At the r2SCAN+rVV10 level, LaNiAgSi2 (P4/nmm) shows an average volume per atom of 17.6 A^3/atom.